| Crystal | Space group | System | Theory | Remark | Substitution energy [eV] |
|---|---|---|---|---|---|
| Ga4AlP3As2 | R3m | Cd substituting for Ga (site 1 of 4), 1 in 16 | WC | doubtful: it includes the strain energy of another functional's geometry | 1.27 |